Calculated properties

Co cluster of 4 atoms on β-Si₃N₄(101̄0) carrying 4.5 NH₂/nm² and 4.5 NH/nm², minimum-energy surface-parallel geometry
functional: r2SCAN+rVV10
remark: may include a change of the surface itself; the flat form isn't level
r_min(Co-Co) within the cluster: 2.22 angstrom
distance to the nearest surface N atom: 2.04 angstrom
net Bader charge of the cluster: -0.01 e
Hirshfeld net spin population N↑ − N↓ of the cluster: 8.1 μ_B
binding energy of the cluster to the surface, relative to the free cluster in the same frozen geometry (positive if bound): 3.33 eV